Simulation summary

[r2SCAN] Zn8S5Te3 in P3m1: computed largest energy gap near the Fermi level = 0.697 eV, computed energy of the lowest unoccupied state relative to the highest occupied state = 0.697 eV
[RS-DDH] orthorhombic perovskite LaGaO3, Ba_La defect, 1 out of 8 (remark: doubtful: the k-mesh, or the interpolation on it, may be too coarse): computed largest energy gap near the Fermi level = 4.862 eV; vs measured: undoped LaGaO3 (orthorhombic perovskite, Pnma): band gap 4.4 eV